We ran PBEsol on HSE06 geometries on the silicon–germanium complex (Si_{Al}–Ge_{Al}) in 2H-aluminium nitride (charge +1, spin 1/2, about Cs symmetry, nucleus: Ge with 4 N at 1.93 to 2.24 Å, part of the defect and with the most spin) (remark: this charge is never the stable one; the isotropic part lacks core polarization) and found that its isotropic ⁷³Ge hyperfine constant is -654 MHz and its ⁷³Ge anisotropic hf coupling A_aniso (A∥ = A_iso + 2A_aniso) is -6.89 MHz.
When magnesium at a substitutional site (Mg_{Ge}) in diamond-cubic germanium (at the measured lattice, charge -1, spin 1/2, about Cs symmetry, nucleus: Ge with 3 Ge at 2.42 Å and 1 Mg at 2.57 Å, with the most spin) is calculated with DD-PBE0 on HSE06 geometries (remark: not fully relaxed; probably depends on the cell's size; sensitive to the k-mesh; the isotropic part lacks core polarization), the isotropic ⁷³Ge hyperfine constant is -11.9 MHz and the ⁷³Ge anisotropic hf coupling A_aniso (A∥ = A_iso + 2A_aniso) is -8.90 MHz.
When a chromium atom occupying a germanium lattice site (Cr_{Ge}) in rutile germanium(IV) oxide (space group P4₂/mnm) (charge -1, spin 3/2, about D2h symmetry, nucleus: Ge with 6 O at 1.84 to 1.92 Å, 2.86 Å from the atom with the most spin, mean of 2 alike) is calculated with PBEsol on HSE06 geometries (remark: the isotropic part lacks core polarization), the isotropic ⁷³Ge hyperfine constant is -10.5 MHz and the ⁷³Ge anisotropic hf coupling A_aniso (A∥ = A_iso + 2A_aniso) is -0.16 MHz.
We ran DD-PBE0 on HSE06 geometries on a selenium atom occupying a silicon lattice site (Se_{Si}) in zinc-blende SiGe (an ordered alloy, charge +1, spin 1/2, about Td symmetry, nucleus: Ge with 4 Si at 2.40 Å, 7.69 Å from the atom with the most spin, mean of 12 alike) (remark: the isotropic part lacks core polarization) and found that its isotropic ⁷³Ge hyperfine constant is -1.83 MHz and its ⁷³Ge anisotropic hf coupling A_aniso (A∥ = A_iso + 2A_aniso) is -0.10 MHz.
We ran HSE06 on the silicon–germanium complex (Si_{Y}–Ge_{Y}) in cubic yttrium sesquioxide (charge +1, spin 1/2, on the Y site with 6 O at a mean 2.28 Å and the Y site with 6 O at a mean 2.28 Å, about C1 symmetry, nucleus: Ge with 3 O at 1.82 to 1.89 Å, part of the defect and with the most spin) (remark: this charge is never the stable one; the isotropic part lacks core polarization) and found that its isotropic ⁷³Ge hyperfine constant is -775 MHz and its ⁷³Ge anisotropic hf coupling A_aniso (A∥ = A_iso + 2A_aniso) is -17.0 MHz.
We ran HSE06 on the vacancy–germanium complex (Va_{O}–Ge_{Zr}) in monoclinic zirconium(IV) oxide (space group P2₁/c) (charge +1, spin 1/2, on the O site with 3 Zr at a mean 2.09 Å, about C1 symmetry, nucleus: Ge with 4 O at 1.82 to 2.09 Å, part of the defect and with the most spin) (remark: this charge is never the stable one; the isotropic part lacks core polarization) and found that its isotropic ⁷³Ge hyperfine constant is -891 MHz and its ⁷³Ge anisotropic hf coupling A_aniso (A∥ = A_iso + 2A_aniso) is -14.2 MHz.